Computed values

r2SCAN meta-GGA run on Zr4Ti3Cu6 (#166) finished: density = 7.13 g/cm³, cohesive energy = 4.75 eV/atom, states at Fermi level = 0.758 per eV per atom
r2SCAN+U run on KCuCrF6 (#99) finished: density = 3.56 g/cm³, energy above competing phases = 35 meV/atom
DFT (PBE) run on KNbF6 (R-3) finished: density = 2.09 g/cm³, energy above competing phases = -64 meV/atom, cohesive energy = 5.04 eV/atom
r2SCAN meta-GGA run on YPtIn (P-62m), no spin finished: density = 10.18 g/cm³, cohesive energy = 5.19 eV/atom, states at Fermi level = 0.82 per eV per atom
r2SCAN meta-GGA run on FeCoNi2 (#123) finished: density = 8.87 g/cm³, energy above competing phases = 23 meV/atom, cohesive energy = 4.78 eV/atom, states at Fermi level = 0.59 per eV per atom
r2SCAN meta-GGA run on Sc2OsAl3 (#194), treated as non-magnetic finished: density = 5.84 g/cm³, cohesive energy = 5.17 eV/atom, states at Fermi level = 0.68 per eV per atom
r2SCAN+rVV10 run on InAlSi2Se6 (#1) finished: density = 4.30 g/cm³, energy above competing phases = 48 meV/atom, cohesive energy = 3.85 eV/atom
r2SCAN meta-GGA run on Li2Mg2GeO5 (P21) finished: density = 3.23 g/cm³, energy above competing phases = 40 meV/atom, cohesive energy = 4.91 eV/atom